First-principles data

In5AlAs4P2 (Pmm2); optB88-vdW; volume: 27.7 Å³/atom
SrAu<sub>2</sub> (#191), -0.5% isotropic strain within the (0001) plane; PBE+D3(BJ); lowest optical phonon at the zone centre (negative if imaginary): 50.14 cm⁻¹
Co<sub>2</sub>TlS<sub>2</sub> (#139); DFT (PBEsol); energy of formation: -0.40 eV/atom
ordered CoGe<sub>0.5</sub>Si<sub>0.5</sub> (#14); DFT (r2SCAN) (remark: doubtful); density of states within about 0.4 eV of the Fermi level: 0.550 states/eV per atom
GeSe, freestanding sheet, under an in-plane biaxial strain of +3%; HSE06@PBE; electron affinity: 3.44 eV
LaCoPtSi2 (I-4m2); PET-OMat-S (machine-learned potential); energy of formation: -0.88 eV/atom
ordered CdS<sub>0.8</sub>Se<sub>0.2</sub> (#160); DFT (PBE); mean electron mass: 0.10 m_e
Ta<sub>6</sub>MnCoC<sub>8</sub> (#12); DFT (PBEsol); density of states within about 0.4 eV of the Fermi level: 0.478 states/eV per atom